Calculated properties

formula	case	theory	net spin on the atom (in its Voronoi cell) [electrons]	net s spin on the atom (in its PAW sphere) [electrons]	net p spin on the atom (in its PAW sphere) [electrons]
silicon	complex formed by substitutional Ge and a Fe interstitial (Ge_Si–Fe_i), charge +1, spin 3/2, about Cs symmetry, nucleus: Si with 4 Si at 2.36 to 2.43 Å and 1 Fe at 2.68 Å, 2.68 Å from the atom with the most spin	hybrid DFT (HSE06)	0.014	0.002	0.007